Simulation summary

the reaction Ta(NH2)F5* → Ta(NH)F5* + H* on N-terminated ε-TaN(10-11) was studied in harmonic transition-state theory on rev-vdW-DF2 (remark: this method missed its lab check on barriers; a bond is so stretched that an adsorbate may be little more than its pieces; the barrier may be far too high, as the path may not begin at the reactant's lowest pose; further bonds break past the saddle), where its log10 of the forward rate constant in s⁻¹ (200 °C) equals -2.5, its log10 of the forward rate constant in s⁻¹ (300 °C) equals 0.4 and its log10 of the forward rate constant in s⁻¹ (400 °C) equals 2.5.
the reaction Ti(Cp)* → Ti* + (Cp)* on N/Ti-terminated TiN(100) was studied in harmonic transition-state theory on r2SCAN+rVV10//rev-vdW-DF2 (remark: the same calculation in rev-vdW-DF2 missed its lab check on barriers; the saddle has no imaginary mode on a rigid slab), where its log10 of the forward rate constant in s⁻¹ (200 °C) equals -8.4, its log10 of the forward rate constant in s⁻¹ (300 °C) equals -4.7, its log10 of the forward rate constant in s⁻¹ (400 °C) equals -2.2 and its log10 of the backward rate constant in s⁻¹ (300 °C, per site at unit coverages) equals 12.8.
Within harmonic transition-state theory on RPBE//rev-vdW-DF2, the reaction H2* → 2 H* on Ru(0001) precovered with 5.9 I per nm² (1.02 nm² cell) is found to have a log10 of the forward rate constant in s⁻¹ (200 °C) of 12.8, a log10 of the forward rate constant in s⁻¹ (300 °C) of 12.9, a log10 of the forward rate constant in s⁻¹ (400 °C) of 12.9, a log10 of the backward rate constant in s⁻¹ (300 °C, per site at unit coverages) of 11.8 and a log10 of the reaction probability per collision from the gas (300 °C, if the layer doesn't block it) of -0.4.
Within harmonic transition-state theory on rev-vdW-DF2, breakdown of CHCHCHC(C)C already adsorbed on Ni/Si-terminated NiSi(111) into CHCHCH* and CCC* (remark: this method missed its lab check on barriers) is found to have a log10 of the forward rate constant in s⁻¹ (200 °C) of 4.4, a log10 of the forward rate constant in s⁻¹ (300 °C) of 6.0, a log10 of the forward rate constant in s⁻¹ (400 °C) of 7.1 and a log10 of the backward rate constant in s⁻¹ (300 °C, per site at unit coverages) of 0.7.
CH2NH2* dissociation to CH2* + NH2* on β-Mo2N(001) (Mo/N termination) was studied in harmonic transition-state theory on r2SCAN+rVV10//rev-vdW-DF2 (remark: the same calculation in rev-vdW-DF2 missed its lab check on barriers; the program warned about an electronic state), where its log10 of the forward rate constant in s⁻¹ (200 °C) equals 0.9, its log10 of the forward rate constant in s⁻¹ (300 °C) equals 3.1, its log10 of the forward rate constant in s⁻¹ (400 °C) equals 4.6 and its log10 of the backward rate constant in s⁻¹ (300 °C, per site at unit coverages) equals -3.6.
the reaction Mo(CH2CHCH2)Cp(CO)2* → Mo(CH2CHCH2)Cp(CO)* + CO* on Mo(110) precovered with 4.6 O per nm² (1.75 nm² of surface per periodic cell) was studied in harmonic transition-state theory on optB88-vdW//rev-vdW-DF2 (remark: the same calculation in rev-vdW-DF2 missed its lab check on clean surfaces' barriers; may be too fast, as any rise to the separated fragments isn't counted), where its log10 of the forward rate constant in s⁻¹ (200 °C) equals 10.6, its log10 of the forward rate constant in s⁻¹ (300 °C) equals 11.0, its log10 of the forward rate constant in s⁻¹ (400 °C) equals 11.3 and its log10 of the reaction probability per collision from the gas (300 °C, if the layer doesn't block it) equals 0.0.
Within harmonic transition-state theory on optB88-vdW//rev-vdW-DF2, the reaction Ru(Me-amd)2(CO)* → Ru(Me-amd)(CO)* + Me-amd* on Ru/Si-terminated CsCl-type RuSi(110) (Me-amd: N,N'-dimethylacetamidinate) (remark: the same calculation in rev-vdW-DF2 missed its lab check on barriers) is found to have a log10 of the forward rate constant in s⁻¹ (200 °C) of 7.3, a log10 of the forward rate constant in s⁻¹ (300 °C) of 8.3, a log10 of the forward rate constant in s⁻¹ (400 °C) of 9.0 and a log10 of the backward rate constant in s⁻¹ (300 °C, per site at unit coverages) of 4.9.
Within harmonic transition-state theory on RPBE//rev-vdW-DF2, the reaction AlH2(dmap)* → AlH2* + dmap* on Al/Ni-terminated NiAl(110) (dmap: 1-dimethylamino-2-propoxide) (remark: only an estimate, as no saddle converged) is found to have a log10 of the forward rate constant in s⁻¹ (200 °C) of -3.6, a log10 of the forward rate constant in s⁻¹ (300 °C) of -0.7, a log10 of the forward rate constant in s⁻¹ (400 °C) of 1.4, a log10 of the backward rate constant in s⁻¹ (300 °C, per site at unit coverages) of 7.6 and a log10 of the reaction probability per collision from the gas (300 °C) of -11.4.
the bond-breaking step that turns adsorbed AlHF into adsorbed AlF plus hydrogen adatom on Al/Rh-terminated RhAl(110) was studied in harmonic transition-state theory on optB88-vdW//rev-vdW-DF2 (remark: the same calculation in rev-vdW-DF2 missed its lab check on barriers; a bond is so stretched that an adsorbate may be little more than its pieces), where its log10 of the forward rate constant in s⁻¹ (200 °C) equals 13.0, its log10 of the forward rate constant in s⁻¹ (300 °C) equals 13.0 and its log10 of the forward rate constant in s⁻¹ (400 °C) equals 13.0.
Within harmonic transition-state theory on r2SCAN+rVV10//rev-vdW-DF2, the reaction H2O* + I* → HI* + OH* on the Co/Si-terminated CoSi(100) surface (remark: the same calculation in rev-vdW-DF2 missed its lab check on barriers; the slab's lower magnetic state isn't used) is found to have a log10 of the forward rate constant in s⁻¹ (200 °C, per site at unit coverages) of 5.7, a log10 of the forward rate constant in s⁻¹ (300 °C, per site at unit coverages) of 6.9 and a log10 of the forward rate constant in s⁻¹ (400 °C, per site at unit coverages) of 7.7.
Within harmonic transition-state theory on optB88-vdW//rev-vdW-DF2, the reaction Rh(acac)(cod)* → Rh(CH3C(O)CHC(CH2)O)(cod)* + H* on Rh(111) precovered with 10.2 H per nm² (1.57 nm² cell, acac: acetylacetonate, cod: 1,5-cyclooctadiene) (remark: the same calculation in rev-vdW-DF2 missed its lab check on clean surfaces' barriers; may be too fast, as any rise to the separated fragments isn't counted) is found to have a log10 of the forward rate constant in s⁻¹ (200 °C) of 7.1, a log10 of the forward rate constant in s⁻¹ (300 °C) of 8.1 and a log10 of the forward rate constant in s⁻¹ (400 °C) of 8.9.
Within harmonic transition-state theory on r2SCAN+rVV10//rev-vdW-DF2, Ti(CH2)(CH3)* → Ti(CH3)* + CH2* on Si-terminated C54-TiSi2(111) (remark: the same calculation in rev-vdW-DF2 missed its lab check on barriers) is found to have a log10 of the forward rate constant in s⁻¹ (200 °C) of 7.3, a log10 of the forward rate constant in s⁻¹ (300 °C) of 8.4, a log10 of the forward rate constant in s⁻¹ (400 °C) of 9.2 and a log10 of the backward rate constant in s⁻¹ (300 °C, per site at unit coverages) of 7.6.
Within harmonic transition-state theory on optB88-vdW//rev-vdW-DF2, the bond-breaking step that turns adsorbed AlCl3 into adsorbed AlCl2 plus chlorine adatom on Al/Ir-terminated IrAl(110) (remark: the same calculation in rev-vdW-DF2 missed its lab check on barriers; the saddle is mainly another motion than the bond's breaking) is found to have a log10 of the forward rate constant in s⁻¹ (200 °C) of 9.3, a log10 of the forward rate constant in s⁻¹ (300 °C) of 9.9, a log10 of the forward rate constant in s⁻¹ (400 °C) of 10.3, a log10 of the backward rate constant in s⁻¹ (300 °C, per site at unit coverages) of 9.5 and a log10 of the reaction probability per collision from the gas (300 °C) of 0.0.
the reaction of adsorbed NH3 with adsorbed I to give adsorbed NH2 and HI on silicon-terminated IrSi(011) (lattice constants b < a < c) was studied in harmonic transition-state theory on optB88-vdW//rev-vdW-DF2 (remark: the same calculation in rev-vdW-DF2 missed its lab check on barriers), where its log10 of the forward rate constant in s⁻¹ (200 °C, per site at unit coverages) equals -0.7, its log10 of the forward rate constant in s⁻¹ (300 °C, per site at unit coverages) equals 1.8, its log10 of the forward rate constant in s⁻¹ (400 °C, per site at unit coverages) equals 3.5 and its log10 of the backward rate constant in s⁻¹ (300 °C, per site at unit coverages) equals 10.9.
Within harmonic transition-state theory on optB88-vdW//rev-vdW-DF2, the reaction acac* → CH3CCHC(CH3)O* + O* on Al-terminated θ-CuAl2(001) (acac: acetylacetonate) (remark: the same calculation in rev-vdW-DF2 missed its lab check on barriers; the surface itself rearranges) is found to have a log10 of the forward rate constant in s⁻¹ (200 °C) of 12.2, a log10 of the forward rate constant in s⁻¹ (300 °C) of 12.4 and a log10 of the forward rate constant in s⁻¹ (400 °C) of 12.6.
Within harmonic transition-state theory on RPBE//rev-vdW-DF2, the elementary step MoF6* + H* → MoF5* + HF* on hexagonal MoSi2(10-11) with Si termination (remark: the surface itself rearranges; only an estimate, as no saddle converged) is found to have a log10 of the forward rate constant in s⁻¹ (200 °C, per site at unit coverages) of 3.1, a log10 of the forward rate constant in s⁻¹ (300 °C, per site at unit coverages) of 4.9, a log10 of the forward rate constant in s⁻¹ (400 °C, per site at unit coverages) of 6.2 and a log10 of the backward rate constant in s⁻¹ (300 °C, per site at unit coverages) of 11.5.
SiHCl3* → SiCl3* + H* on Ni(111) was studied in harmonic transition-state theory on optB88-vdW//rev-vdW-DF2 (remark: the same calculation in rev-vdW-DF2 missed its lab check on barriers; the path may rise further; it probably has a faster way to split; only an estimate, as no saddle converged; further bonds break past the saddle), where its log10 of the forward rate constant in s⁻¹ (200 °C) equals 9.4, its log10 of the forward rate constant in s⁻¹ (300 °C) equals 9.9, its log10 of the forward rate constant in s⁻¹ (400 °C) equals 10.2, its log10 of the backward rate constant in s⁻¹ (300 °C, per site at unit coverages) equals -1.7 and its log10 of the reaction probability per collision from the gas (300 °C) equals -1.5.
the step CoCl* + H* → Co* + HCl* on the Al/Co-terminated CoAl(110) surface was studied in harmonic transition-state theory on rev-vdW-DF2 (remark: this method missed its lab check on barriers; the program warned about an electronic state; no saddle was found on the path), where its log10 of the forward rate constant in s⁻¹ (200 °C, per site at unit coverages) equals -7.3, its log10 of the forward rate constant in s⁻¹ (300 °C, per site at unit coverages) equals -3.4 and its log10 of the forward rate constant in s⁻¹ (400 °C, per site at unit coverages) equals -0.7.
bond scission in CH2CH* yielding C2H2* + H* on Si-terminated TiSi(210) (axes chosen so that b < c < a) was studied in harmonic transition-state theory on rev-vdW-DF2 (remark: this method missed its lab check on barriers), where its log10 of the forward rate constant in s⁻¹ (200 °C) equals 5.9, its log10 of the forward rate constant in s⁻¹ (300 °C) equals 7.1, its log10 of the forward rate constant in s⁻¹ (400 °C) equals 8.0 and its log10 of the backward rate constant in s⁻¹ (300 °C, per site at unit coverages) equals 6.8.
Within harmonic transition-state theory on rev-vdW-DF2, the dissociation step *SiH2CH3 → *CH3 + *SiH2 on the (110) facet of W (remark: this method missed its lab check on barriers) is found to have a log10 of the forward rate constant in s⁻¹ (200 °C) of 1.7, a log10 of the forward rate constant in s⁻¹ (300 °C) of 3.6, a log10 of the forward rate constant in s⁻¹ (400 °C) of 5.0 and a log10 of the backward rate constant in s⁻¹ (300 °C, per site at unit coverages) of 3.0.
the elementary step Ta(CH3CH(CH2)CH3)F4* → Ta(CH3C(CH2)CH3)F4* + H* over Al3Ta(110) with Al termination was studied in harmonic transition-state theory on RPBE//rev-vdW-DF2 (remark: the barrier may be too low, as DFT didn't follow the whole path), where its log10 of the forward rate constant in s⁻¹ (200 °C) equals 7.4, its log10 of the forward rate constant in s⁻¹ (300 °C) equals 8.4, its log10 of the forward rate constant in s⁻¹ (400 °C) equals 9.1 and its log10 of the backward rate constant in s⁻¹ (300 °C, per site at unit coverages) equals 11.5.
the reaction Co(CH2CHCH2)* → Co(CH2CHCH)* + H* on Si-terminated CoSi2(111) was studied in harmonic transition-state theory on optB88-vdW//rev-vdW-DF2 (remark: the same calculation in rev-vdW-DF2 missed its lab check on barriers), where its log10 of the forward rate constant in s⁻¹ (200 °C) equals -0.5, its log10 of the forward rate constant in s⁻¹ (300 °C) equals 1.7, its log10 of the forward rate constant in s⁻¹ (400 °C) equals 3.2 and its log10 of the backward rate constant in s⁻¹ (300 °C, per site at unit coverages) equals 5.7.
Within harmonic transition-state theory on rev-vdW-DF2, the reaction CH3NC(CH3)NCH2* → CH3NC(CH3)NCH* + H* on Ir(111) (remark: this method missed its lab check on barriers) is found to have a log10 of the forward rate constant in s⁻¹ (200 °C) of 5.5, a log10 of the forward rate constant in s⁻¹ (300 °C) of 6.8, a log10 of the forward rate constant in s⁻¹ (400 °C) of 7.7, a log10 of the backward rate constant in s⁻¹ (300 °C, per site at unit coverages) of 6.5 and a log10 of the reaction probability per collision from the gas (300 °C) of 0.0.
Within harmonic transition-state theory on rev-vdW-DF2, the reaction Al(CH3)(Cp)* → Al(CH3)* + (Cp)* on Al-terminated Al3Ti(110) (remark: this method missed its lab check on barriers) is found to have a log10 of the forward rate constant in s⁻¹ (200 °C) of 10.3, a log10 of the forward rate constant in s⁻¹ (300 °C) of 10.8, a log10 of the forward rate constant in s⁻¹ (400 °C) of 11.1 and a log10 of the backward rate constant in s⁻¹ (300 °C, per site at unit coverages) of 8.9.
the reaction Cu(hfac)(cod)* + H* → Cu(cod)* + Hhfac* on Cu(111) (Hhfac: hexafluoroacetylacetone (enol), cod: 1,5-cyclooctadiene, hfac: hexafluoroacetylacetonate) was studied in harmonic transition-state theory on optB88-vdW//rev-vdW-DF2 (remark: the same calculation in rev-vdW-DF2 missed its lab check on barriers; DFT didn't follow the whole path), where its log10 of the forward rate constant in s⁻¹ (200 °C, per site at unit coverages) equals 7.7, its log10 of the forward rate constant in s⁻¹ (300 °C, per site at unit coverages) equals 8.9 and its log10 of the forward rate constant in s⁻¹ (400 °C, per site at unit coverages) equals 9.7.
bond scission in SiCl3I* yielding SiCl2I* + Cl* on Si-terminated HfSi(210) (axes chosen so that b < c < a) was studied in harmonic transition-state theory on optB88-vdW//rev-vdW-DF2 (remark: the same calculation in rev-vdW-DF2 missed its lab check on barriers; an adsorbate has partly split; it probably has a faster way to split; no saddle was found on the path), where its log10 of the forward rate constant in s⁻¹ (200 °C) equals 13.0, its log10 of the forward rate constant in s⁻¹ (300 °C) equals 13.1 and its log10 of the forward rate constant in s⁻¹ (400 °C) equals 13.1.
Within harmonic transition-state theory on rev-vdW-DF2, *SiH2OCH3 → *SiHOCH3 + *H on NbSi2(10-12) (Si-terminated) (remark: this method missed its lab check on barriers; the surface itself rearranges) is found to have a log10 of the forward rate constant in s⁻¹ (200 °C) of 10.3, a log10 of the forward rate constant in s⁻¹ (300 °C) of 10.9, a log10 of the forward rate constant in s⁻¹ (400 °C) of 11.3 and a log10 of the backward rate constant in s⁻¹ (300 °C, per site at unit coverages) of 7.8.
Within harmonic transition-state theory on r2SCAN+rVV10//rev-vdW-DF2, *CH3CHCH → *CH2CHCH + *H on TaSi2(10-12) (Si-terminated) (remark: the same calculation in rev-vdW-DF2 missed its lab check on barriers) is found to have a log10 of the forward rate constant in s⁻¹ (200 °C) of -1.7, a log10 of the forward rate constant in s⁻¹ (300 °C) of 0.7, a log10 of the forward rate constant in s⁻¹ (400 °C) of 2.4 and a log10 of the backward rate constant in s⁻¹ (300 °C, per site at unit coverages) of -1.1.